First-principles data

baddeleyite-type HfO2, Mo at the Hf position, total spin moment of 1 μB in the -3 charge state and 0 μB in the -4 charge state, with a metastable structure in the -3 charge state / HSE06 (remark: one charge is never the lowest (negative U); such energies were too low in their lab check) / vertical photoionization energy (electron release from charge -4) 1.07 eV